At the PET-OMAD-S (machine-learned potential) level, GaRh2CaGe (P4/nmm) shows an elastic tensor component C44 of 33.66 GPa, a ν_VRH of 0.374, a longitudinal sound speed in the polycrystalline material of 4.715 km/s, a transverse elastic wave velocity in the polycrystal of 2.112 km/s and a Debye temperature from elastic constants of 273.4 K.
At the EAM (force field) level, Al2Cu3Pt2 (R3m) (remark: doubtful: it relaxed to a cell whose proportions differ from the given one's by over 8%) shows an elastic tensor component C44 of 33.71 GPa, a ν_VRH of 0.362, a longitudinal sound speed in the polycrystalline material of 4.100 km/s, a transverse elastic wave velocity in the polycrystal of 1.907 km/s and a Debye temperature from elastic constants of 267.0 K.
According to DFT (PBEsol), barium antimonate (P-31m) has an elastic tensor component C44 of 34.63 GPa, a ν_VRH of 0.306, a longitudinal sound speed in the polycrystalline material of 5.164 km/s, a transverse elastic wave velocity in the polycrystal of 2.728 km/s and a Debye temperature from elastic constants of 362.2 K.
According to PET-OMAD-S (machine-learned potential), ZnCuHf (P-62m) has an elastic tensor component C44 of 89.93 GPa, a ν_VRH of 0.328, a longitudinal sound speed in the polycrystalline material of 4.184 km/s, a transverse elastic wave velocity in the polycrystal of 2.118 km/s and a Debye temperature from elastic constants of 284.5 K.
According to PET-OMat-S (machine-learned potential), CaSr8 (I4/mmm) has an elastic tensor component C44 of 10.69 GPa, a ν_VRH of 0.295, a longitudinal sound speed in the polycrystalline material of 2.752 km/s, a transverse elastic wave velocity in the polycrystal of 1.483 km/s and a Debye temperature from elastic constants of 130.9 K.
At the PET-OMAD-S (machine-learned potential) level, MgAg3Ga3 (R-3m) shows an elastic tensor component C44 of 8.25 GPa, a ν_VRH of 0.408, a longitudinal sound speed in the polycrystalline material of 3.551 km/s, a transverse elastic wave velocity in the polycrystal of 1.400 km/s and a Debye temperature from elastic constants of 179.0 K.
At the MACE-MPA-0 (machine-learned potential) level, CoIr2Ru2 (R3m) shows an elastic tensor component C44 of 168.2 GPa, a ν_VRH of 0.247, a longitudinal sound speed in the polycrystalline material of 6.088 km/s, a transverse elastic wave velocity in the polycrystal of 3.527 km/s and a Debye temperature from elastic constants of 487.4 K.
According to MACE-MPA-0 (machine-learned potential), GaZn2CuY4 (R-3m) has an elastic tensor component C44 of 31.68 GPa, a ν_VRH of 0.273, a longitudinal sound speed in the polycrystalline material of 4.381 km/s, a transverse elastic wave velocity in the polycrystal of 2.448 km/s and a Debye temperature from elastic constants of 287.4 K.
According to PET-OMAD-S (machine-learned potential), Nb7Ir6 (R-3m) has an elastic tensor component C44 of 75.06 GPa, a ν_VRH of 0.318, a longitudinal sound speed in the polycrystalline material of 5.184 km/s, a transverse elastic wave velocity in the polycrystal of 2.680 km/s and a Debye temperature from elastic constants of 352.9 K.
At the MACE-MPA-0 (machine-learned potential) level, ordered Ta0.5Nb0.5N (P3m1) shows an elastic tensor component C44 of 156.7 GPa and a ν_VRH of 0.281.
According to SevenNet-l3i5 (machine-learned potential), PdPtCo2 (P4/nmm) has an elastic tensor component C44 of 105.8 GPa, a ν_VRH of 0.285, a longitudinal sound speed in the polycrystalline material of 4.463 km/s, a transverse elastic wave velocity in the polycrystal of 2.445 km/s and a Debye temperature from elastic constants of 341.7 K.
According to SevenNet-0 (machine-learned potential), Sn3PtRh2La3 (P-62m) has an elastic tensor component C44 of 26.88 GPa, a ν_VRH of 0.402, a longitudinal sound speed in the polycrystalline material of 3.632 km/s, a transverse elastic wave velocity in the polycrystal of 1.470 km/s and a Debye temperature from elastic constants of 172.7 K.
According to DFT (PBEsol), LiNbO3-type ZnTiO3 (R3c) has an elastic tensor component C44 of 67.56 GPa, a ν_VRH of 0.329, a longitudinal sound speed in the polycrystalline material of 7.508 km/s, a transverse elastic wave velocity in the polycrystal of 3.794 km/s and a Debye temperature from elastic constants of 583.7 K.
According to MACE-MPA-0 (machine-learned potential), Ba2Al (P-62m) has an elastic tensor component C44 of 12.77 GPa and a ν_VRH of 0.383.
At the PET-OMat-S (machine-learned potential) level, Pt2CoRh (R-3m) shows an elastic tensor component C44 of 86.53 GPa, a ν_VRH of 0.296, a longitudinal sound speed in the polycrystalline material of 4.623 km/s, a transverse elastic wave velocity in the polycrystal of 2.490 km/s and a Debye temperature from elastic constants of 341.7 K.
According to EAM (force field), Ag3Pt2 (P42/m) has an elastic tensor component C44 of 67.03 GPa, a ν_VRH of 0.358, a longitudinal sound speed in the polycrystalline material of 3.550 km/s, a transverse elastic wave velocity in the polycrystal of 1.671 km/s and a Debye temperature from elastic constants of 223.3 K.
At the MACE-MPA-0+D3(BJ) (machine-learned potential) level, InGeTe (R-3m) shows an elastic tensor component C44 of 9.98 GPa and a ν_VRH of 0.279.
At the SevenNet-l3i5 (machine-learned potential) level, In5Ni2Zr (I4/mmm) shows an elastic tensor component C44 of 16.04 GPa, a ν_VRH of 0.416, a longitudinal sound speed in the polycrystalline material of 3.700 km/s, a transverse elastic wave velocity in the polycrystal of 1.403 km/s and a Debye temperature from elastic constants of 176.8 K.
At the PET-OMAD-S (machine-learned potential) level, Ir5Ru4 (I4/mmm) shows an elastic tensor component C44 of 281.3 GPa, a ν_VRH of 0.212, a longitudinal sound speed in the polycrystalline material of 6.095 km/s, a transverse elastic wave velocity in the polycrystal of 3.684 km/s and a Debye temperature from elastic constants of 506.3 K.
According to MACE-MPA-0 (machine-learned potential), BaMnFeP2 (I-4m2) has an elastic tensor component C44 of 52.77 GPa, a ν_VRH of 0.266, a longitudinal sound speed in the polycrystalline material of 5.139 km/s, a transverse elastic wave velocity in the polycrystal of 2.900 km/s and a Debye temperature from elastic constants of 364.4 K.
At the DFT (PBEsol) level, MgBaSe2O8 (R-3) shows an elastic tensor component C44 of 34.39 GPa, a max. Γ phonon freq. (computed cell) of 866.3 cm⁻¹, a ν_VRH of 0.250, a longitudinal sound speed in the polycrystalline material of 4.456 km/s, a transverse elastic wave velocity in the polycrystal of 2.573 km/s and a Debye temperature from elastic constants of 355.9 K.
According to SevenNet-l3i5 (machine-learned potential), LaYSb (P4/nmm) has an elastic tensor component C44 of 10.68 GPa, a ν_VRH of 0.373, a longitudinal sound speed in the polycrystalline material of 3.603 km/s, a transverse elastic wave velocity in the polycrystal of 1.623 km/s and a Debye temperature from elastic constants of 173.5 K.
At the PET-MAD-S 1.6 (machine-learned potential) level, Mg2Y3 (P4/mmm) shows an elastic tensor component C44 of 39.82 GPa, a ν_VRH of 0.255, a longitudinal sound speed in the polycrystalline material of 4.407 km/s, a transverse elastic wave velocity in the polycrystal of 2.527 km/s and a Debye temperature from elastic constants of 272.0 K.
According to DFT (PBEsol), GaAgPtMg (F-43m) has an elastic tensor component C44 of 62.76 GPa and a ν_VRH of 0.387.